DFT results

According to B2GP-PLYP-D3(BJ)//ωB97X-D3(BJ), gaseous MoO2ClI (name: chloroiododioxomolybdenum) (remark: not checked against measurements) has an IE_v of 10.25 eV and an adiabatic electron affinity (AEA) of 2.48 eV.